| Crystal | Case | Method | Remark | Result |
|---|---|---|---|---|
| polar orthorhombic (Pca21) ZrO2 with S on 3.12% of the anion sites | stress-free, Zr32O62S2 cell, single domain, axis 1 the long one and 3 along the polarization as counted from fluorite | DFT-HSE06 | not checked against measurements | elastic stiffness coefficient c11 (Voigt notation) 347 GPa; elastic stiffness coefficient c22 (Voigt notation) 366 GPa; elastic stiffness coefficient c33 (Voigt notation) 353 GPa; elastic stiffness coefficient c23 (Voigt notation) 123 GPa; elastic stiffness coefficient c13 (Voigt notation) 96 GPa; elastic stiffness coefficient c12 (Voigt notation) 140 GPa |
| Ca-doped polar orthorhombic HfO2 (Pca2₁) with Ca on 6.25% of cation sites and charge-compensating vacancies on 3.12% of O sites | biaxially strained (+2%) (111) film, one Hf30Ca2O62 special quasi-random supercell, monodomain state, direction 1 the long axis and direction 3 the polar axis, with P measured from fluorite | DFT (LDA) | not checked against measurements | elastic stiffness coefficient c11 (Voigt notation) 307 GPa; elastic stiffness coefficient c22 (Voigt notation) 375 GPa; elastic stiffness coefficient c33 (Voigt notation) 382 GPa; elastic stiffness coefficient c23 (Voigt notation) 126 GPa; elastic stiffness coefficient c13 (Voigt notation) 104 GPa; elastic stiffness coefficient c12 (Voigt notation) 134 GPa |
| yttrium-doped wurtzite Al0.75Sc0.25N (8.33% of cation sites) | (0001) film, -3% epitaxial strain, one Al32Sc12Y4N48 SQS supercell, single-domain state | DFT (LDA) | not checked against measurements | elastic stiffness coefficient c11 (Voigt notation) 308 GPa; elastic stiffness coefficient c12 (Voigt notation) 177 GPa; elastic stiffness coefficient c13 (Voigt notation) 138 GPa; elastic stiffness coefficient c33 (Voigt notation) 268 GPa; elastic stiffness coefficient c44 (Voigt notation) 70 GPa |
| erbium-doped wurtzite GaN (8.33% of cation sites) | unstressed single-domain crystal, disorder represented by a single Ga44Er4N48 quasirandom cell | DFT-HSE06 | not checked against measurements | elastic stiffness coefficient c11 (Voigt notation) 328 GPa; elastic stiffness coefficient c12 (Voigt notation) 133 GPa; elastic stiffness coefficient c13 (Voigt notation) 107 GPa; elastic stiffness coefficient c33 (Voigt notation) 335 GPa; elastic stiffness coefficient c44 (Voigt notation) 90 GPa |
| wurtzite Al0.75Sc0.25N with Y on 16.7% of the cation sites | (0001) film at -3% biaxial strain, one quasi-random Al28Sc12Y8N48 cell, single domain | r2SCAN+rVV10 | not checked against measurements | elastic stiffness coefficient c11 (Voigt notation) 273 GPa; elastic stiffness coefficient c12 (Voigt notation) 155 GPa; elastic stiffness coefficient c13 (Voigt notation) 132 GPa; elastic stiffness coefficient c33 (Voigt notation) 246 GPa; elastic stiffness coefficient c44 (Voigt notation) 64 GPa |
| polar Pca2₁ HfO2 with cation-site fractions of 12.5% Y and 12.5% Nb | zero stress, single Hf24Y4Nb4O64 SQS, single domain, axis 1 ∥ long axis, axis 3 ∥ P (fluorite reference) | r2SCAN+rVV10 | not checked against measurements | elastic stiffness coefficient c11 (Voigt notation) 357 GPa; elastic stiffness coefficient c22 (Voigt notation) 388 GPa; elastic stiffness coefficient c33 (Voigt notation) 373 GPa; elastic stiffness coefficient c23 (Voigt notation) 125 GPa; elastic stiffness coefficient c13 (Voigt notation) 104 GPa; elastic stiffness coefficient c12 (Voigt notation) 137 GPa |
| Dy-doped polar orthorhombic HfO2 (Pca2₁) with Dy on 6.25% of cation sites and charge-compensating vacancies on 1.56% of O sites | zero stress, single Hf30Dy2O63 SQS, single domain, axis 1 ∥ long axis, axis 3 ∥ P (fluorite reference) | DFT-r2SCAN | not checked against measurements | elastic stiffness coefficient c11 (Voigt notation) 365 GPa; elastic stiffness coefficient c22 (Voigt notation) 394 GPa; elastic stiffness coefficient c33 (Voigt notation) 393 GPa; elastic stiffness coefficient c23 (Voigt notation) 129 GPa; elastic stiffness coefficient c13 (Voigt notation) 109 GPa; elastic stiffness coefficient c12 (Voigt notation) 142 GPa |
| polar orthorhombic (Pca21) ZrO2 with Sc on 6.25% of the cation sites and Nb on 6.25% of the cation sites | stress-free, one quasi-random Zr28Sc2Nb2O64 cell, single domain, axis 1 the long one and 3 along the polarization as counted from fluorite | r2SCAN+rVV10 | not checked against measurements | elastic stiffness coefficient c11 (Voigt notation) 363 GPa; elastic stiffness coefficient c22 (Voigt notation) 382 GPa; elastic stiffness coefficient c33 (Voigt notation) 371 GPa; elastic stiffness coefficient c23 (Voigt notation) 123 GPa; elastic stiffness coefficient c13 (Voigt notation) 104 GPa; elastic stiffness coefficient c12 (Voigt notation) 139 GPa |
| polar orthorhombic (Pca21) Hf0.5Zr0.5O2 with Y on 6.25% of the cation sites and Ta on 6.25% of the cation sites | stress-free, one quasi-random Hf14Zr14Y2Ta2O64 cell, single domain, axis 1 the long one and 3 along the polarization as counted from fluorite | DFT-PBEsol | not checked against measurements | elastic stiffness coefficient c11 (Voigt notation) 367 GPa; elastic stiffness coefficient c22 (Voigt notation) 381 GPa; elastic stiffness coefficient c33 (Voigt notation) 368 GPa; elastic stiffness coefficient c23 (Voigt notation) 127 GPa; elastic stiffness coefficient c13 (Voigt notation) 114 GPa; elastic stiffness coefficient c12 (Voigt notation) 146 GPa |
| wurtzite AlN with In on 12.5% of the cation sites and Y on 12.5% of the cation sites | stress-free, one quasi-random Al36In6Y6N48 cell, single domain | DFT-r2SCAN | not checked against measurements | elastic stiffness coefficient c11 (Voigt notation) 311 GPa; elastic stiffness coefficient c12 (Voigt notation) 131 GPa; elastic stiffness coefficient c13 (Voigt notation) 113 GPa; elastic stiffness coefficient c33 (Voigt notation) 291 GPa; elastic stiffness coefficient c44 (Voigt notation) 91 GPa |
| lithium- and phosphorus-codoped wurtzite GaN, with 12.5% and 12.5% of cation sites occupied, respectively | unstressed single-domain crystal, disorder represented by a single Ga36Li6P6N48 quasirandom cell | DFT (LDA) | not checked against measurements | elastic stiffness coefficient c11 (Voigt notation) 290 GPa; elastic stiffness coefficient c12 (Voigt notation) 110 GPa; elastic stiffness coefficient c13 (Voigt notation) 83 GPa; elastic stiffness coefficient c33 (Voigt notation) 306 GPa; elastic stiffness coefficient c44 (Voigt notation) 80 GPa |
| Pca21-phase ZrO2 doped with 6.25% Al and 6.25% Y (cation-site basis) and containing 3.12% compensating O vacancies (O-site basis) | zero stress, single Zr28Al2Y2O62 SQS, single domain, axis 1 ∥ long axis, axis 3 ∥ P (fluorite reference) | DFT-PBEsol | not checked against measurements; a more distorted form of the stress-free polar phase is lower | elastic stiffness coefficient c11 (Voigt notation) 295 GPa; elastic stiffness coefficient c22 (Voigt notation) 349 GPa; elastic stiffness coefficient c33 (Voigt notation) 330 GPa; elastic stiffness coefficient c23 (Voigt notation) 120 GPa; elastic stiffness coefficient c13 (Voigt notation) 99 GPa; elastic stiffness coefficient c12 (Voigt notation) 129 GPa |